{"formula": "N2SiZn", "sg": "R-3m", "case": "(11-20) surface, film 4.3 angstroms in thickness", "xc": "DFT-PBE", "remark": "doubtful: the cell's symmetry or starting geometry may have kept it from a lower structure", "γ_surf [J/m^2]": 2.28}
{"formula": "GeSiW", "sg": "Cmmm", "case": "(100) surface, film 9.3 angstroms in thickness", "xc": "DFT-r2SCAN", "remark": "doubtful: it includes the strain energy of another functional's geometry", "γ_surf [J/m^2]": 2.07}
{"formula": "C2GaV", "sg": "P3m1", "case": "(11-20) surface, film 8.4 angstroms in thickness", "xc": "DFT-PBE", "work function [eV]": 4.16}
{"formula": "AlAs2B", "sg": "R3m", "case": "Si_B defect, on 1 of 7 sublattice sites", "xc": "PBE+D3", "substitution energy E_sub [eV]": -0.24}
{"formula": "Ge3Si2Sn", "sg": "Imm2", "xc": "HSE06@PBE", "calculated direct band gap [eV]": 1.133}
{"formula": "ordered Ge0.25Si0.75O2", "sg": "C2/m", "case": "B_Si defect (site 2 of 2), on 1 of 9 sublattice sites", "xc": "DFT-PBE", "lattice parameter a [Å]": 8.645, "lattice parameter b [Å]": 5.473, "cell parameter along the c axis [Å]": 4.375, "average distance from the impurity site to the 6 nearest atoms [Å]": 1.958, "volumetric strain based on volume per atom [%]": 1.152}
{"formula": "AlIn3P4", "sg": "P-43m", "case": "neutral Li interstitial, 32-atom cell, from the pure elements", "xc": "DFT-r2SCAN", "E_form [eV]": 0.54}
{"formula": "InGaAs2", "sg": "Amm2", "xc": "DFT-r2SCAN", "formation energy per atom [eV atom⁻¹]": -0.41}